DFT-HSE06 gives the (1 0 0) surface plane of InGa2Al2P5 (I-4m2) (3.9 Å film) a conduction band minimum below the vacuum level of 3.47 eV.
r²SCAN+D3(BJ) gives a sheet of CuAlTe2 (Pm) (2 layers) a conduction band minimum below the vacuum level of 3.31 eV.
r²SCAN+D3(BJ) gives the (1 0 0) surface plane of Rb4OBr2 (I4/mmm) (13.5 Å film) a conduction band minimum below the vacuum level of 1.31 eV.
DFT-PBEsol gives the (0 0 1) surface plane of LiO2 (lithium superoxide) (Pbca) (11.0 Å film) a conduction band minimum below the vacuum level of 4.45 eV.
HISS+SOC predicts that the (1 0 0) surface plane of ordered InP0.6Sb0.4 (C2) (9.7 Å film) has a conduction band minimum below the vacuum level of 3.23 eV.
SCAN predicts that a sheet of In3GaTe2Se2 (remark: doubtful) has a conduction band minimum below the vacuum level of 4.44 eV.
DFT-PBEsol predicts that the (100) surface of SrS3 (Aea2) (16.9 Å film) has a conduction band minimum below the vacuum level of 3.48 eV.
DFT-HSE06 predicts that the (0 1 0) surface plane of Rb2P2MnS6 (P2_1/c) (12.2 Å film) has a conduction band minimum below the vacuum level of 1.76 eV.
DFT-r2SCAN gives the (0 0 1) surface plane of baryte (barium sulphate) (10.7 Å film) a conduction band minimum below the vacuum level of 0.81 eV.
DFT-HSE06 gives the (0 1 0) surface plane of SnZrS3 (Pnma) (5.5 Å film) a conduction band minimum below the vacuum level of 3.91 eV.
HISS+SOC gives the (0 1 0) surface plane of Na4TlI5 (Immm) (9.9 Å film) a conduction band minimum below the vacuum level of 2.44 eV.
DFT (LDA) predicts that the (1 0 0) surface plane of SrMgSi (Pnma) (7.7 Å film) has a conduction band minimum below the vacuum level of 3.47 eV.
DFT-r2SCAN predicts that the (1 0 0) surface plane of InAl2Sb3 (C2) (13.3 Å film) has a conduction band minimum below the vacuum level of 3.93 eV.
DFT-r2SCAN predicts that the (0 0 1) surface plane of RbAgS3 (C2/c) (10.5 Å film) has a conduction band minimum below the vacuum level of 3.06 eV.
DFT-PBEsol predicts that the (11-20) surface plane of TlSbTeO6 (P312) (5.3 Å film) has a conduction band minimum below the vacuum level of 4.42 eV.
BLYP+D3(BJ) gives the (0 0 1) surface plane of Ag2SeO4 (silver(I) selenate) (Fddd) (9.4 Å film) a conduction band minimum below the vacuum level of 5.11 eV.